First-principles data

formula, functional, remark, "surface migration energy by the hopping mechanism, easiest direction [eV]"
isolated Ru adatom on 2 ML of pseudomorphic Ru on Cu(111), r2SCAN+rVV10, "not checked against measurements; the adatom is partly embedded, or the surface buckles under it; probably depends on the cell's size; functionals disagree on its spin; the slab's magnetism may be an artefact; the added element's arrangement is assumed", 0.421